Computed values

compound & symmetry & case & theory & ionization energy [eV] \\
\hline
HfZrO$_{4}$ & P2$_{1}$/m, #11 & (010) slab, 7.2 Å thick film & LAK & 6.33 \\